gas-phase reaction Fe(acnac)2 → Fe(acnac) + acnac, acnac: 4-methylamino-3-penten-2-onato / a collision-limit estimate on PBE0-D3(BJ) (remark: not checked against measurements; a ground state's spin is unsure) / log10 of an upper bound on the high-pressure rate constant in s⁻¹ (200 °C): -30.4 / log10 of an upper bound on the high-pressure rate constant in s⁻¹ (300 °C): -21.5 / log10 of an upper bound on the high-pressure rate constant in s⁻¹ (400 °C): -15.3
neutral P atom interacting with a neutral Sb atom in vacuum, lowest electronic state found, relative to the separate atoms / scalar-relativistic PBE0 (remark: not checked against measurements) / interaction energy (2.2 Å apart): -3.423 eV
OH-terminated amorphous Al2O3 (7.2 OH nm⁻²), Cl atom (bonded to Si; accepting an H bond from O) of intact adsorbed SiHCl3, coverage 0.90 per nm² / PBEsol ΔSCF on r2SCAN+rVV10 geometries (remark: not checked against measurements; one small patch, and a learned potential made the glass; the surface is metastable, as it has a lower form; at best metastable, as a reacted form is lower; a bond of the surface opens) / core-level Cl 2p3/2 binding-energy shift (relative to Cl bonded to Si in gaseous SiHCl3): -2.93 eV
gaseous SnH2I2, name: dihydridodiiodotin / PBE0-D3(BJ)//ωB97X-D3(BJ) (remark: not checked against measurements; probably a little low, as the bonds to iodine come out too short) / vertical electron affinity: 0.49 eV / anion vertical detachment energy: 2.80 eV
unsupported (211) nanosheet comprising 5 cationic layers of antipolar Pbca-ZrO2, indexed on a 10.1 × 5.3 × 5.1 Å cell, bare / r2SCAN+rVV10 (remark: not checked against measurements) / spacing between cation layers 1 and 2 (counted from the surface, mean of both faces): 2.968 Å / spacing between cation layers 2 and 3 (counted from the surface, mean of both faces): 2.963 Å
InGaZnO4 in the amorphous state, O atom (bonded to 1 In and 3 Zn; to 1 In and 2 Zn without the defect; 2.38 Å from the defect) at an O vacancy holding two H (charge 0; as two H on metals; the missing O was bonded to 1 In, 1 Ga and 1 Zn; nearest metals Ga at 1.8 Å, Zn at 2.2 Å, In at 2.3 Å, Zn at 2.8 Å and Ga at 3.6 Å) / r²SCAN (remark: such values missed their lab check; a learned potential made the glass; includes a lasting rearrangement of the glass) / quadrupole coupling C_Q of ¹⁷O: -3.48 MHz / field-gradient asymmetry η: 0.66
silver at the Σ13 (431)[-111] symmetric tilt boundary of body-centered cubic Mo, substituting for Mo 2.9 Å from the boundary plane, one solute atom per 1.01 nm² / r²SCAN (remark: this method missed its lab check) / segregation energy from a substitutional site in bulk Mo (negative if bound): -0.12 eV
Si-O bond breaking by NH3(aq) in SiO2 modeled as a SiF3-OSiH3 cluster, 3 further explicit waters, etchant at 1 mol/L, associative path / ωB97M-V/SMD//B3LYP-D4 (remark: this method missed its lab check; the change with temperature is unreliable) / Gibbs energy barrier at 80 °C (largest rise from the reactants or any minimum reached first, even off the path): 74.2 kJ/mol / log10 of the Eyring rate per bond in s⁻¹ (80 °C, 1 mol/L of etchant): 1.9